We ran DFT-r2SCAN on a neutral Cs vacancy in CsRbTe (F-43m) (24-atom cell) and found that its net spin moment of the cell is 1 μB and its largest spin moment on one atom is 0.141 μB.
We ran SOGGA on N_S in orthorhombic Rb₂Cu₂STe (No. 38) (1/6 substitution) and found that its net spin moment of the cell is 0.999 μB and its largest spin moment on one atom is 0.396 μB.
We ran DFT-HSE06 on Br_S (site 6 of 7) in a sheet of Hf₅S₇Se₃ (1/14 substitution) (remark: doubtful) and found that its net spin moment of the cell is 0.000 μB and its largest spin moment on one atom is 0.066 μB.
When Cr_Si in monoclinic Si₂CN₄ (No. 7) (1/8 substitution) is calculated with DFT-PBEsol (remark: doubtful: it relaxed to a cell whose proportions differ from the given one's by over 8%), the net spin moment of the cell is 2 μB and the largest spin moment on one atom is 1.438 μB.
We ran DFT-PBEsol on Sr_Ta in rhombohedral double perovskite Ba₂BiTaO₆ (1/4 substitution) (remark: doubtful: the moment doesn't fit the electron count, so bands are partly filled on this k-mesh) and found that its net spin moment of the cell is 0.555 μB and its largest spin moment on one atom is 0.059 μB.
We ran DFT-PBEsol on Ni_Ga (site 2 of 2) in monoclinic CdGa₄O₇ (No. 15) (1/8 substitution) and found that its net spin moment of the cell is 3 μB and its largest spin moment on one atom is 1.805 μB.
When Ca substituting for Ti (site 1 of 2) in BaTiO3 (C2221) (1 in 6) is calculated with DFT-PBEsol (remark: doubtful), the net spin moment of the cell is 2 μB and the largest spin moment on one atom is 0.446 μB.
When P_Pb (site 1 of 2) in orthorhombic Pb₃O₄ (No. 55) (1/12 substitution) is calculated with SCAN+rVV10 (remark: doubtful), the net spin moment of the cell is 0.333 μB and the largest spin moment on one atom is 0.079 μB.
When V_Zn (q = 0) (next to 1 As and 3 Br) in monoclinic Zn₃AsBr₂I (No. 6) (supercell size: 28 atoms) is calculated with r2SCAN+D4 (remark: doubtful: the moment doesn't fit the electron count, so bands are partly filled on this k-mesh), the net spin moment of the cell is 1.63 μB and the largest spin moment on one atom is 0.493 μB.
We ran rVV10 on Bi_Ti in monoclinic TiS₃ (No. 11) (1/8 substitution) (remark: doubtful) and found that its net spin moment of the cell is 0.392 μB and its largest spin moment on one atom is 0.030 μB.
When C_O (site 1 of 3) in orthorhombic Ta₂O₅ (No. 65) (1/20 substitution) is calculated with r2SCAN+D3(BJ), the net spin moment of the cell is 2 μB and the largest spin moment on one atom is 1.089 μB.
When Mn_Ru in orthorhombic Ru₂Cl₅I (No. 38) (1/8 substitution) is calculated with r2SCAN+rVV10 (remark: doubtful), the net spin moment of the cell is 1.51 μB.